DFT results

Calculations on the aqueous oxidation of the Si-H bond of Si(SiH3)2F-H (a cluster model of silicon) by H2O2 with HCl (3 further explicit waters, etchant at 1 mol/L, its parts already together, multistep oxidation) with r2SCAN-D4/SMD//B3LYP-D4 (remark: this method missed its lab check; in ωB97M-V/SMD it lies below a neighboring minimum, so is no barrier from that side) yield a Gibbs energy of the first transition state relative to the separated reactants (Si-O forms and H transfer, 25 °C) of 54.5 kJ/mol.

With PW6B95-D3(BJ)//ωB97X-D3(BJ), we obtain for the oxidative addition RhCl3(g) + H2O(g) → RhH(OH)Cl3(g) (remark: the same calculation in ωB97M-V missed its lab check on transition metals' reaction enthalpies; a ground state's spin is unsure; a species has a lower, rearranged form) a reaction enthalpy at 298 K of 101.2 kJ/mol.

Calculations on a C atom (in C4H10Al; bonded to 3 H and C, and to Cu of the surface; one of 2 alike) of reacted AlEt3 (split into C4H10Al (on Cu and O) and C2H5O (with O from the slab, with no bond to the surface)) on clean Cu2O(111) (adsorbed at an areal density of 0.81/nm²) with r2SCAN+rVV10 (remark: another termination may be more stable; the surface is metastable, as it has a lower form; other products may be lower) yield a shortest bond length C-H of 1.09 Å, a longest bond length C-H of 1.13 Å, a bond length C-C of 1.54 Å, a bond length C-Cu (to the surface) of 2.23 Å and a height above the adsorbate-free surface's top heavy atom of 1.6 Å.

Calculations on adsorbed OH on 4H-SiC(000-1):H with every surface C site bearing one H (undissociated, 1.02 molecules/nm²) with HSE06-D3//r2SCAN+rVV10 (remark: not checked against measurements; a bond of the surface opens) yield an adsorption energy (negative if bound) of -1.28 eV.

With PBEsol ΔSCF on r2SCAN+rVV10 geometries, we obtain for a surface N atom (bonded to H and Si, and to N of the adsorbate; level with the adsorbate-free surface's top heavy atom) beside reacted atomic N (turned into NH (with H from the slab, on N)) on NH2- and NH-covered beta-phase Si3N4(0001) (6.0 and 6.0 per nm², respectively) (adsorbed at an areal density of 0.67/nm²) (remark: its lab check passed, but had no case like this; other products may be lower) a core-level N 1s binding energy (from the vacuum level of the adsorbate-free surface, calibrated to one measured line) of 403.38 eV and a core-level N 1s binding-energy shift (relative to the substrate's own line) of 2.82 eV.

With HISS, we obtain for O-vacancy defect in an a-Sn-Zn-O film composition of Sn:Zn = 2:1 (atomic) (site-averaged) (remark: a learned potential made the glass; not checked against measurements; some of its traps are shallow in r2SCAN, and may ionise in a larger cell) a transition level below conduction band (+2/0) of -0.15 eV, a transition level below conduction band (+2/0, after any downhill hop at each charge) of -0.31 eV and a transition level below conduction band (+2/0, with both charges kept at one site) of 0.14 eV.

Calculations on C at a Σ = 13 (431)[-111] symmetric tilt GB in body-centred cubic W (Γ = 1/1.02 atoms/nm²) with DFT (r2SCAN) (remark: only its sign was checked against measurements) yield a Rice-Wang change in the work of separation per solute atom (negative if embrittling) (solute at its most stable site on either fracture surface) of -0.06 eV and a change in the work of separation per area (solute at its most stable site on either fracture surface) of -0.01 J/m².

Calculations on a surface Si atom (bonded to 2 Si and Ge, and to O of the adsorbate; 0.7 Å below the adsorbate-free surface's top heavy atom) beside intact adsorbed EtOH on bare Si0.5Ge0.5(100), with buckled dimers (p(2×2)) (coverage 0.82 per nm²) with HSE06 ΔSCF on r2SCAN+rVV10 geometries (remark: one random arrangement of the alloy) yield a core-level Si 2p3/2 binding energy (from the vacuum level of the adsorbate-free surface, calibrated to one measured line) of 105.10 eV and a core-level Si 2p3/2 binding-energy shift (relative to the substrate's own line) of 0.88 eV.

With PBEsol on HSE06 geometries, we obtain for In on Al's site (charge 0; 0.9 Å into the amorphous Al2O3 from the interface; nearest its centre are In at 0.0 Å, O at 2.0 Å and O at 2.0 Å) in a stack of a-Al2O3/a-InGaZn4O7 stack (remark: atoms' shifts narrowly missed their lab check; one small model of the interface) an initial-state Al 2p binding-energy shift caused by the defect (one atom 3.2 Å from the defect's centre, the 2nd highest in value of 3 sorts there) of -0.11 eV, an initial-state Al 2p binding-energy shift caused by the defect (one atom 3.2 Å from the defect's centre, the highest in value of 3 sorts there) of -0.03 eV, an initial-state Zn 2p binding-energy shift caused by the defect (one atom 3.2 Å from the defect's centre) of -0.19 eV, an initial-state O 1s binding-energy shift caused by the defect (mean over 2 atoms 3.3 Å from the defect's centre, the lower in value of 2 sorts there) of -0.06 eV, an initial-state O 1s binding-energy shift caused by the defect (one atom 3.3 Å from the defect's centre, the higher in value of 2 sorts there) of 0.02 eV and an initial-state Al 2p binding-energy shift caused by the defect (mean over 2 atoms 3.4 Å from the defect's centre) of -0.21 eV.

Calculations on the band of the twist of SiH2 bonded to two Si (2 modes per cell) at the reacting site before the step H* + H* → H2(g) (with both atoms from the first of two neighbouring top atoms that aren't dimerised (SiH-H and SiH-H); each site atom also has an outer H) on H-terminated Si(001)-(2×1) (cell area 2.4 nm²) with r2SCAN+rVV10 (remark: not checked against measurements) yield an infrared intensity (per cell, field normal to the surface) of 0.0 km/mol.

Calculations on polar orthorhombic (Pca21) HfO2 with V on 12.5% of the cation sites and N on 6.25% of the anion sites (stress-free, one quasi-random Hf28V4O60N4 cell) with hybrid DFT (HSE06) (remark: not checked against measurements) yield a Hill bulk modulus of 148 GPa and a Hill shear modulus of 76 GPa.

With r2SCAN+rVV10, we obtain for Gd-doped tetragonal (P42/nmc) Hf0.25Zr0.75O2 with Gd on 6.25% of cation sites and compensating vacancies on 1.56% of O sites (no applied stress, one SQS realization with cell contents Zr23Hf7Gd2O63) an effective coordination number of O of 3.4 and a mean bond length of O of 2.159 Å.